According to r²SCAN, the point defect H<sub>i</sub> in orthorhombic perovskite LaInO<sub>3</sub> (remark: may include the filling of a band) has an E<sub>bind</sub> (single H interstitial) of -2.08 eV.